First-principles data

TiCuSbS4 (space group P2_1/m, monoclinic)
functional: r2SCAN+rVV10
crystal density: 4.08 g/cm³
decomposition energy (negative if stable): 85 meV/atom
crystal binding energy relative to isolated atoms: 4.21 eV atom⁻¹

Al3VZr2 (space group P6_3/mmc, hexagonal)
functional: GGA-PBEsol
shear modulus μ: 84 GPa
Young's modulus: 204 GPa

HfP2Se7 (space group C2/m, monoclinic)
functional: r2SCAN+rVV10
magnetic moment per atom: 0.00 μ_B/atom

NbTiAgO5 (space group P-1, triclinic)
functional: r2SCAN+rVV10
crystal density: 5.16 g/cm³
decomposition energy (negative if stable): 22 meV/atom
crystal binding energy relative to isolated atoms: 6.21 eV atom⁻¹